Computed values

At the r2SCAN level, interstitial Cu in GeSi3 (P-4m2) (an ordered alloy) (remark: may be far off, from a poor partition) shows a Bader charge of the Cu atom in charge state +1 of 0.24 e and a Bader charge of the Cu atom in charge state 0 of 0.05 e.
According to r2SCAN+rVV10//rev-vdW-DF2, CH2C(CH2)NH(ads) → CH2C(CH2)N(ads) + H(ads) on Si-terminated CoSi2(111) (remark: not checked against measurements) has a ΔrE for separately adsorbed species of 0.00 eV.
According to HSE06, an O vacancy holding one H (charge 0; as H on metal; the missing O was bonded to 1 In and 3 Zn; nearest metals Zn at 1.7 Å, Zn at 1.9 Å, Zn at 2.6 Å, In at 2.7 Å and Ga at 3.2 Å) in amorphous InGaZnO4 (remark: not checked against measurements; a learned potential made the glass) has an energy above the average of the two neighbouring charge states (positive values indicate a form that is never stable) of 0.91 eV.
At the r2SCAN+rVV10 level, tetragonal Hf0.5Zr0.5O2 (P42/nmc) with cation sites 3.12% occupied by Ge and O sites 1.56% vacant, uncompensated (stress-free, one quasi-random Zr16Hf15GeO63 cell) (remark: the tetragonal cell is distorted, and is tetragonal only on average; the atoms moved further after the cell was relaxed, which leaves some stress) shows a theoretical density of 8.142 g/cm^3 and an effective polar phonon wavenumber of 239 cm⁻¹.
According to r2SCAN+rVV10, layered hexagonal (held flat) Al0.75Sc0.25N with P on 8.33% of the anion sites (stress-free, one quasi-random Al36Sc12P4N44 cell) has an average Bader charge of Al of 2.50 e, an average Bader charge of Sc of 1.85 e, an average Bader charge of N of -2.36 e and an average Bader charge of P of -2.09 e.
At the HSE06 level, an O vacancy near the interface of SiO2 on the polar faces of GaN (0.7 Å into the amorphous SiO2 from interface 1, the Ga face, (0001), of GaN against SiO2, at a site bonded to 2 Ga + 1 Si) (remark: one site in one model; this method missed its lab check) shows a defect effective U parameter centered on charge state +1 of -0.52 eV and a defect effective U parameter centered on charge state 0 of 1.86 eV.
According to r2SCAN, InGaZnO4 (R3m) with Ge on 25% of the Ga sites (3.1×10²¹ cm⁻³) (crystal with Ga and Zn in separate layers, periodic array of neutral dopants, at the undoped r2SCAN lattice, site symmetry 3m) (remark: not checked against measurements) has a mean radius R1 of the first coordination shell of Ge of 1.870 Å, a smallest interatomic separation between Ge and its nearest neighbors (NN) of 1.841 Å, a longest bond length around Ge of 1.925 Å, a displacement of the Ge atom from its ideal lattice site of 0.00 Å and a mean undoped-host bond length at the substitution site of 1.932 Å.
At the r2SCAN level, MoSi2 (I4/mmm) (C11b structure, under a constant hydrostatic pressure of 8 GPa, in shear on (110) along [1-11], other stresses relaxed, stress and strain counted from the hydrostatic state) shows a lowest vibrational frequency of a small supercell strained 21% in shear (rigid translations removed, imaginary shown as negative) of 1.85 THz.
At the harmonic transition-state theory on r2SCAN+rVV10//rev-vdW-DF2 level, the reaction Al(CH3)3* + RhCl(CO)2* → Al(CH3)3Cl* + Rh(CO)2* on Al/Rh-terminated RhAl(110) (remark: the same calculation in rev-vdW-DF2 missed its lab check on barriers; a pose with a barely broken bond is lower) shows a log10 of the reverse reaction rate per site in s⁻¹ at unit coverages and 300 °C of 8.3.
According to scalar-relativistic r2SCAN, a free pair of neutral magnesium and tin atoms (lowest electronic state found, the interaction energy over the bare nuclei's repulsion) (remark: not checked against measurements) has a screening function at r = 0.2 Å of 0.248, a screening function at r = 0.25 Å of 0.191, a screening function at r = 0.3 Å of 0.152, a screening function at r = 0.35 Å of 0.123, a screening function at r = 0.4 Å of 0.100 and a screening function at r = 0.45 Å of 0.0811.
According to r2SCAN+rVV10, CO on chlorinated rutile TiO2(110) (2.6 terminal Cl and 2.6 bridging Cl per nm²) (coverage 0.87 per nm², intact) has a surface distortion energy of 0.07 eV, a deformation energy of the adsorbate of 0.00 eV, an interaction energy of the strained adsorbate and surface in the distortion/interaction analysis of -0.69 eV, a nonlocal correlation contribution to the adsorption energy (dispersion) of -0.18 eV, an adsorption ΔZPE of 0.06 eV and a highest harmonic wavenumber of the adsorbate of 2227 cm⁻¹.
At the rev-vdW-DF2 level, the decomposition of surface-bound SiH3F to surface-bound SiH3 and fluorine adatom on Ir(111) (remark: this method missed its lab check; it probably has a faster way to split; only an estimate, as no saddle converged; a reactant or product has no intact minimum) shows an apparent activation barrier, referenced to the gas-phase reactant of -0.04 eV.
According to PBEsol, a 6-atom Cu nanocluster on Mo(110) with O occupying threefold hollows in a (2×1) superstructure at 50% of a monolayer (lowest form found, unreacted with the surface) (remark: the same calculation in r2SCAN+rVV10 missed its lab check; a larger cell may hold a lower, longer shape) has an energy gain per atom on clustering of isolated adatoms (positive if clustering is favorable) of 0.26 eV, an energy to remove one atom from the cluster as an isolated adatom of 0.31 eV, a formation energy per metal atom (reference: bulk metal) of 0.80 eV, a binding energy per atom relative to free atoms (positive = bound) of 3.27 eV and a dissociation energy into adsorbed 3-atom and 3-atom clusters of -0.08 eV.
At the PBEsol level, one adsorbed Ta atom on an Al(111) substrate (remark: the same calculation in r2SCAN+rVV10 missed its lab check on barriers; the search for paths was incomplete; a saddle lies slightly off the traced path) shows an Ea for hopping along the fast-diffusion direction of 0.098 eV and an Ea (exchange mechanism, adatom with surface atom) of 0.228 eV.
According to LAK on r2SCAN geometries, an O atom (bonded to 1 In, 1 Ga and 1 Zn at 1.81 to 2.34 Å) in amorphous In-Ga-Zn oxide (In:Ga:Zn = 1:1:4) (defect-free, quenched sample 4) (remark: such values missed their lab check; a learned potential made the glass) has a ¹⁷O C_Q of 4.52 MHz.
At the r2SCAN+rVV10 level, the reaction Hf(NMe2)4 → Hf(NMe2)3* + NMe2* (Hf(NMe2)4 = tetrakis(dimethylamido)hafnium) at a full inhibitor layer of (dimethylamino)trimethylsilane (bound by SiMe3(NMe2) + H* → SiC3H9* + C2H7N; 2.7 per nm²), less one molecule per cell, on native oxide of molybdenum, modeled as amorphous MoO3 with 4.1 OH per nm² (1.46 nm² cell) (remark: not checked against measurements; from a constrained structure, not a true saddle; one patch of a glass that a learned potential made) shows a transition-state energy relative to the separated reactants of -0.54 eV, a barrier height measured from the adsorbed state of 1.01 eV and a shift of the transition-state energy by the inhibitor, inhibited less uninhibited surface, each at its best site of 0.72 eV.